Simulation summary

With hybrid DFT (HSE06), we obtain for Zn6SnSiNF (F-43m) (remark: doubtful) a mean density of states in a window of roughly ±0.2 eV centred on E_F of 0.214 states/eV per atom.